Simulation summary

Hg₂PoTe (P4/mmm, no. 123) / PBEsol / lowest q = 0 optical phonon frequency ν_opt (minus sign if imaginary): 18.56 cm^-1
C₅FeO₅ (C2/c, no. 15), at 1.5 GPa / r2SCAN+D3(BJ) / lowest q = 0 optical phonon frequency ν_opt (minus sign if imaginary): 45.01 cm^-1
MnFePdNi (P2/m, no. 10) / r2SCAN (remark: not the ground state) / lowest q = 0 optical phonon frequency ν_opt (minus sign if imaginary): 61.83 cm^-1
Pb₄Cd₂Se₅Te (P3̄m1, no. 164) / HSE06 / lowest q = 0 optical phonon frequency ν_opt (minus sign if imaginary): 24.26 cm^-1
Ti₂Pd₄Ni₂B (I4/mmm, no. 139) / MACE-MPA-0 (machine-learned potential) / lowest q = 0 optical phonon frequency ν_opt (minus sign if imaginary): 43.84 cm^-1
GaAlAs2 (P-4m2), +3.6% shear strain between [100] and [001] / PBEsol / lowest q = 0 optical phonon frequency ν_opt (minus sign if imaginary): 68.97 cm^-1
NaIBr₂ (R3̄m, no. 166) / PET-OMat-S (machine-learned potential) / lowest q = 0 optical phonon frequency ν_opt (minus sign if imaginary): 49.42 cm^-1
BaMg₂Si₂O₇ (C2/c, no. 15), (001) in-plane biaxial strain of +4.5% / HSE06 (remark: doubtful) / lowest q = 0 optical phonon frequency ν_opt (minus sign if imaginary): 44.92 cm^-1
Ag₂AlBiO₄ (P2/m, no. 10) / PBEsol / lowest q = 0 optical phonon frequency ν_opt (minus sign if imaginary): 44.69 cm^-1 / relative permittivity ε_r (electronic contribution, averaged over directions): 6.812 / polarization-averaged long-wavelength refractive index: 2.610
CaSiOSe₂ (P2₁2₁2₁, no. 19) / PBEsol / lowest q = 0 optical phonon frequency ν_opt (minus sign if imaginary): 43.49 cm^-1
C₅As₄ (R3c, no. 161) / PET-MAD-S 1.6+D3(BJ) (machine-learned potential) / lowest q = 0 optical phonon frequency ν_opt (minus sign if imaginary): 44.24 cm^-1
Al2NP (Cm) / PET-OMat-S (machine-learned potential) / lowest q = 0 optical phonon frequency ν_opt (minus sign if imaginary): 98.50 cm^-1
Bi₂S₃O₁₀ (C2/c, no. 15) / MACE-MPA-0 (machine-learned potential) / lowest q = 0 optical phonon frequency ν_opt (minus sign if imaginary): 40.19 cm^-1
CsMg₂Hg₂As₃ (Pmmm, no. 47) / PET-MAD-S 1.6 (machine-learned potential) / lowest q = 0 optical phonon frequency ν_opt (minus sign if imaginary): -30.36 cm^-1
TaMoCo₂ (P2₁/m, no. 11) / MACE-MPA-0 (machine-learned potential) / lowest q = 0 optical phonon frequency ν_opt (minus sign if imaginary): 82.60 cm^-1
InSc2CSn (P4/mmm) / PET-OMAD-S (machine-learned potential) / lowest q = 0 optical phonon frequency ν_opt (minus sign if imaginary): 88.37 cm^-1